[DFT (r2SCAN)] Na at the Cu(111)/β-Si₃N₄(0001) coincidence interface, 0.50 nm² of interface per solute atom, surface cell ratio 9:1, relative rotation 0°, residual Si₃N₄ strain -0.3% / -0.3% (remark: not checked against measurements; an idealized interface, with no sites tried inside the Si3N4; may not be fully relaxed; the conductor would break within itself first; the fracture surfaces are metastable; includes a transfer of charge that parted faces wouldn't have): surface segregation energy, substitutional solute in bulk Cu to the Si₃N₄ fracture surface, negative if bound = -3.61 eV